Calculated properties

monoclinic IrPt3Si4 (Pm, monoclinic)
functional: PET-MAD-S 1.6 (machine-learned potential)
G_VRH: 78.79 GPa
E_VRH: 204.3 GPa
polycrystalline Poisson's ratio ν (Hill average): 0.297
speed of sound (longitudinal, polycrystalline): 4.684 km s⁻¹
S-wave velocity of the polycrystalline material: 2.519 km s⁻¹
θ_D^el: 340.5 K

rhombohedral MgAl4 (R-3m, rhombohedral)
functional: PET-OMat-S (machine-learned potential)
G_VRH: 26.45 GPa
E_VRH: 69.78 GPa
elastic stiffness c11: 92.84 GPa
elastic stiffness c12: 46.41 GPa
elastic stiffness c13: 49.51 GPa
elastic stiffness c33: 104.5 GPa

tetragonal ZrRuN2 (P4/mmm, tetragonal)
functional: MACE-MPA-0 (machine-learned potential)
G_VRH: 70.85 GPa
E_VRH: 195.9 GPa
elastic stiffness c11: 363.8 GPa
elastic stiffness c12: 240.3 GPa
elastic stiffness c13: 201.7 GPa
elastic stiffness c33: 493.7 GPa

Li2HfMoO6 (R3)
functional: PET-OMAD-S (machine-learned potential)
G_VRH: 67.95 GPa
E_VRH: 168.7 GPa
elastic stiffness c11: 191.0 GPa
elastic stiffness c12: 51.36 GPa
elastic stiffness c13: 70.10 GPa
elastic stiffness c33: 219.7 GPa